{"formula": "intermetallic V2Mo2Al", "sg": "C2/m, monoclinic", "xc": "r2SCAN", "bare plasma frequency ωpl [eV]": 2.98, "Fermi velocity vF (rms) [×10⁵ m/s]": 2.97, "interconnect figure of merit ρλ [×10⁻¹⁶ Ω m²]": 18.0, "minimum plasma frequency [eV]": 2.37, "Drude plasma energy (maximum over directions) [eV]": 3.70, "ρλ along the most favorable axis [×10⁻¹⁶ Ω m²]": 13.0}
{"formula": "intermetallic YScNi2", "sg": "Fm-3m, cubic", "xc": "r2SCAN", "bare plasma frequency ωpl [eV]": 6.02, "Fermi velocity vF (rms) [×10⁵ m/s]": 6.00, "interconnect figure of merit ρλ [×10⁻¹⁶ Ω m²]": 8.23}
{"formula": "Mg2Ir5InB2", "sg": "P4/mbm", "xc": "r2SCAN", "bare plasma frequency ωpl [eV]": 4.56, "Fermi velocity vF (rms) [×10⁵ m/s]": 6.49, "interconnect figure of merit ρλ [×10⁻¹⁶ Ω m²]": 16.4, "minimum plasma frequency [eV]": 3.79, "Drude plasma energy (maximum over directions) [eV]": 5.81, "ρλ along the most favorable axis [×10⁻¹⁶ Ω m²]": 10.3}
{"formula": "lanthanum iridium silicide LaIr6Si4", "sg": "P-6m2, hexagonal", "xc": "r2SCAN", "bare plasma frequency ωpl [eV]": 2.63, "Fermi velocity vF (rms) [×10⁵ m/s]": 3.70, "interconnect figure of merit ρλ [×10⁻¹⁶ Ω m²]": 30.1, "minimum plasma frequency [eV]": 2.33, "Drude plasma energy (maximum over directions) [eV]": 3.16, "ρλ along the most favorable axis [×10⁻¹⁶ Ω m²]": 24.0}
{"formula": "Sc7BiP5", "sg": "Cmcm", "xc": "r2SCAN", "bare plasma frequency ωpl [eV]": 2.19, "Fermi velocity vF (rms) [×10⁵ m/s]": 3.53, "interconnect figure of merit ρλ [×10⁻¹⁶ Ω m²]": 38.3, "minimum plasma frequency [eV]": 1.14, "Drude plasma energy (maximum over directions) [eV]": 2.71, "ρλ along the most favorable axis [×10⁻¹⁶ Ω m²]": 25.1}
{"formula": "intermetallic In3Ga8Sn", "sg": "R3m, rhombohedral", "xc": "r2SCAN", "bare plasma frequency ωpl [eV]": 8.51, "Fermi velocity vF (rms) [×10⁵ m/s]": 11.9, "interconnect figure of merit ρλ [×10⁻¹⁶ Ω m²]": 8.43, "minimum plasma frequency [eV]": 7.45, "Drude plasma energy (maximum over directions) [eV]": 8.99, "ρλ along the most favorable axis [×10⁻¹⁶ Ω m²]": 7.69}
{"formula": "intermetallic La4CoAl", "sg": "P2_1/m, monoclinic", "xc": "r2SCAN", "bare plasma frequency ωpl [eV]": 2.26, "Fermi velocity vF (rms) [×10⁵ m/s]": 2.43, "interconnect figure of merit ρλ [×10⁻¹⁶ Ω m²]": 25.2, "minimum plasma frequency [eV]": 1.90, "Drude plasma energy (maximum over directions) [eV]": 2.56, "ρλ along the most favorable axis [×10⁻¹⁶ Ω m²]": 20.1}
{"formula": "intermetallic AgAu5Zn2", "sg": "Immm, orthorhombic", "xc": "r2SCAN", "bare plasma frequency ωpl [eV]": 7.32, "Fermi velocity vF (rms) [×10⁵ m/s]": 11.3, "interconnect figure of merit ρλ [×10⁻¹⁶ Ω m²]": 10.8, "minimum plasma frequency [eV]": 7.10, "Drude plasma energy (maximum over directions) [eV]": 7.62, "ρλ along the most favorable axis [×10⁻¹⁶ Ω m²]": 10.6}